First-principles data

With GGA-PBEsol, we obtain for the (11-20) surface plane of AuPdSn2 (P-3m1, trigonal) (d_slab = 6.3 Å) an electron work function of 4.2 eV.